DFT results

DFT (r2SCAN) gives monoclinic F2 K3 N4 Rb1 [Cm] an electronic density of states near the Fermi level (within about 0.4 eV) of 0.386 states/eV per atom, a maximum zone-centre phonon frequency ω_max of the modelled cell of 1942 1/cm and an enthalpy of mixing ΔH_mix from the C2/m end members K2N2F and Rb2N2F of 3.526 meV/atom.